Calculated properties

Al3InP3Sb (space group Pmm2, orthorhombic), +3% biaxial strain in the (001) plane, other dimensions held | DD-PBE0 | calculated smallest direct gap: 1.528 eV
Mg2Ge4S3Se3 (space group Cm, monoclinic) | evGW@r2SCAN | calculated Eg: 0.80 eV
VNi5 intermetallic (space group Cmmm, orthorhombic) | r²SCAN | theoretical density: 8.905 g/cm^3 | mean nearest-neighbor separation: 2.446 Å | unit-cell parameter a: 3.498 Å | cell parameter along the b axis: 10.40 Å | lattice parameter c: 3.530 Å | average V-site bond length (12 nearest neighbors): 2.466 Å
Ni8Sn intermetallic (space group I4/mmm, tetragonal), -1.5% biaxial strain in the (001) plane | HSE (remark: doubtful: it relaxed to a cell whose proportions differ from the given one's by over 8%) | density of states within about 0.2 eV of the Fermi energy: 0.317 states/eV per atom | spin polarization P close to the Fermi level: -17.51 % | largest single-site spin moment (m_max): 0.826 Bohr magnetons | ΔE vs. the undeformed cell: 5.509 meV atom⁻¹ | avg. in-plane stress (+ = tension): -4.995 GPa